crystal	space group	case	observed	method	remark	result
CsCo2P2	I4/mmm	+0.8% uniaxial strain along [001]	-	PET-OMat-S (machine-learned potential)	without LO-TO splitting	highest-frequency Γ mode without LO–TO splitting 377 cm^-1
3R-copper aluminum oxide	-	-2% biaxial strain in the (11-20) plane	-	PET-MAD-S 1.6 (machine-learned potential)	-	strain energy per atom 12.48 meV per atom; average in-plane stress (σ_xx + σ_yy)/2 (tensile > 0) -10.49 GPa
MnCo2Sn	Fm-3m	+1.5% biaxial strain in the (001) plane	unstrained MnCo2Sn (L2_1, Fm-3m): ordered moment 3.6 μB (for Mn)	PBEsol+SOC	-	density of states N(E) averaged over approximately E_F ± 0.2 eV 0.350 states/eV per atom; maximum local spin moment 3.186 μB; maximum absolute site-resolved orbital moment m_orb 0.036 μB
HfZrS2Te2	P-3m1	-	-	r2SCAN+rVV10	without LO-TO splitting	highest-frequency Γ mode without LO–TO splitting 315 cm^-1